DFT results

| crystal | symmetry | method | average DOS within approximately ±0.4 eV of the Fermi level [states/eV per atom] |
|---|---|---|---|
| hexagonal AuAl | #187 | optB88-vdW | 0.276 |